First-principles data

* calcium gold silicide CaAu2Si2 (I4/mmm), (100) surface plane, 8.6 Å thick film: PET-OMat-S (machine-learned potential) surface energy 0.81 J/m²
* intermetallic Zr2Pt2GaBi (I-42d), (110) surface plane, 8.9 Å thick film: DFT-LDA (remark: doubtful: it includes the strain energy of another functional's geometry) surface energy 1.78 J/m²
* yttrium iron silicide YFe4Si2 (P4_2/mnm), (100) surface plane, 10.5 Å thick film: PET-OMat-S (machine-learned potential) surface energy 2.01 J/m²
* zirconium cobalt silicide Zr2CoSi (Pmc2_1), (010) surface plane, 10.6 Å thick film: DFT (r2SCAN) surface energy 2.07 J/m²
* C54 titanium disilicide, (110) surface plane, 4.1 Å thick film: hybrid DFT (HSE06) (remark: doubtful: it includes the strain energy of another functional's geometry) surface energy 2.08 J/m²
* intermetallic Ru4FeGa5 (P4/mmm), (101) surface plane, 11.7 Å thick film: N12 (remark: doubtful: it includes the strain energy of another functional's geometry) surface energy 2.42 J/m²
* gold silver germanide Au6Ag5Ge (Immm), (001) surface plane, 12.2 Å thick film: r2SCAN+SOC (remark: doubtful: it includes the strain energy of another functional's geometry) surface energy 1.07 J/m²
* BaGeAs (P-6m2), (11-20) surface plane, 4.6 Å thick film: DFT-LDA surface energy 0.54 J/m²
* IrPdZnSn (I-4m2), (100) surface, 6.2 Å film: r2SCAN+SOC (remark: doubtful: it includes the strain energy of another functional's geometry) surface energy 1.29 J/m²
* intermetallic NbIrCuAl (F-43m), (110) surface plane, 8.7 Å thick film: PET-OMat-S+D3(BJ) (machine-learned potential) surface energy 2.49 J/m²
* magnesium platinum aluminum germanide Mg3PtAl3Ge2 (P-62m), (10-10) surface plane, 11.7 Å thick film: DFT (r2SCAN) surface energy 0.94 J/m²
* intermetallic Ca2Pd3 (Cmce), (110) surface plane, 7.0 Å thick film: PET-OMat-S (machine-learned potential) surface energy 0.99 J/m²
* intermetallic CrRu2 (Pnma), (010) surface plane, 6.0 Å thick film: vdW-DF2 (remark: doubtful: it includes the strain energy of another functional's geometry) surface energy 1.99 J/m²
* intermetallic Sc2PdAg (Fm-3m), (110) surface plane, 4.7 Å thick film: vdW-DF3-opt2 (remark: doubtful: it includes the strain energy of another functional's geometry) surface energy 1.29 J/m²
* hafnium zinc carbide Hf2ZnC (Cmcm), (001) surface plane, 6.7 Å thick film: r2SCAN+SOC (remark: doubtful: it includes the strain energy of another functional's geometry) surface energy 1.87 J/m²
* scandium aluminate perovskite (Pnma), (100) surface plane, 10.4 Å thick film: SevenNet-0 (machine-learned potential) surface energy 1.40 J/m²
* yttrium nickel selenide Y2Ni2Se (R-3m), (10-11) surface plane, 13.4 Å thick film: hybrid DFT (HSE06) (remark: doubtful: it includes the strain energy of another functional's geometry) surface energy 1.39 J/m²
* MoGeO2 (R-3m), (11-20) surface plane, 8.4 Å thick film: PET-MAD-S 1.6 (machine-learned potential) surface energy 1.05 J/m²
* zirconium cobalt silicide Zr2Co3Si4 (Cmce), (110) surface plane, 9.6 Å thick film: hybrid DFT (HSE06) (remark: doubtful: it includes the strain energy of another functional's geometry) surface energy 2.46 J/m²
* NbRh (P2/m), (001) surface, 18.0 Å film: HSE03 (remark: doubtful: it includes the strain energy of another functional's geometry) surface energy 2.29 J/m²
* intermetallic BaGaAl (P-6m2), (11-20) surface plane, 17.7 Å thick film: DFT (r2SCAN) surface energy 0.89 J/m²
* calcium lanthanum copper telluride CaLaCuTe3 (P2_1/m), (010) surface plane, 6.4 Å thick film: hybrid DFT (HSE06) surface energy 0.65 J/m²
* vanadium tungsten molybdenum silicide VWMo2Si8 (Cmm2), (010) surface plane, 11.7 Å thick film: DFT-LDA (remark: doubtful: it includes the strain energy of another functional's geometry) surface energy 2.63 J/m²
* La3IrPd2Sn3 (P-62m), (10-10) surface, 13.1 Å film: DFT (r2SCAN) surface energy 1.09 J/m²
* intermetallic Mg4La2PtCu (Amm2), (010) surface plane, 6.5 Å thick film: DFT (PBEsol) surface energy 1.04 J/m²
* lanthanum copper oxide LaCuO3 (Pbcm), (110) surface plane, 7.6 Å thick film: r2SCAN+D3(BJ) surface energy 1.31 J/m²
* barium silver copper antimonide BaAgCuSb2 (P4/nmm), (100) surface plane, 4.7 Å thick film: optB88-vdW (remark: doubtful: it includes the strain energy of another functional's geometry) surface energy 0.63 J/m²
* rubidium magnesium antimonide RbMgSb (P4/nmm), (100) surface plane, 7.3 Å thick film: DFT (PBEsol) surface energy 0.47 J/m²
* intermetallic ZrAgAl (I4mm), (100) surface plane, 10.6 Å thick film: DFT (PBEsol) surface energy 1.90 J/m²
* Ba2CaWO6 (Fm-3m), (110) surface, 8.9 Å film: r2SCAN+rVV10 surface energy 1.30 J/m²
* tantalum chromium boride TaCrB4 (P6/mmm), (11-20) surface plane, 6.1 Å thick film: SevenNet-0 (machine-learned potential) surface energy 1.97 J/m²
* intermetallic Nb2CoNi3 (P6_3/mmc), (10-10) surface plane, 8.2 Å thick film: hybrid DFT (HSE06) (remark: doubtful: it includes the strain energy of another functional's geometry) surface energy 2.34 J/m²